formula, symmetry, experiment, theory, remark, result
NaBaPt2P2, P-6m2, -, DFT-PBEsol, -, net magnetization 0.00 μB/atom
Bi2OS2, P4/nmm, -, an optimally tuned hybrid (PBE-based), -, tuned short-range exact-exchange admixture 22.8 %; spread of the Wannier function used for tuning 2.79 Å²
Nb2Se, C2/m, -, DFT-r2SCAN, -, net magnetization 0.00 μB/atom
LaHgI5, Cm, -, HSE06+D3, -, calculated E_g^dir 2.24 eV; calculated E_g^SOC 1.90 eV; mass density 5.91 g/cm^3; energy above the lowest-energy combination of other phases 46 meV per atom
V3IrB4, Pmmm, -, DFT-r2SCAN, -, formation energy from the elements -0.76 eV/atom
Ge2AsP, Pnma, -, r²SCAN+D4, -, mass density 4.46 g/cm^3; energy above the lowest-energy combination of other phases 18 meV per atom
Ba2Cd3Sb4, C222, -, "r²SCAN, from the optical spectrum", -, free-carrier plasma frequency ω_p 3.09 eV
PdHg, Pm-3m, PdHg (P4/mmm): formation enthalpy -11.3 kcal/mol, DFT-r2SCAN, -, formation energy from the elements -0.21 eV/atom
LaMgSnH, P-6m2, -, DFT-r2SCAN, -, mass density 5.51 g/cm^3; cohesive energy per atom 3.49 eV/atom
TiOF, P4/mmm, -, r²SCAN+rVV10, the magnetic order is undecided, net magnetization 0.00 μB/atom
ZnPd2AuO6, Cmmm, -, DFT-r2SCAN, -, volume 11.4 Å3/atom
Sc3HfSe5, Cm, -, r²SCAN+rVV10, -, mass density 6.07 g/cm^3; cohesive energy per atom 5.42 eV/atom; N(E_F) 0.395 per eV per atom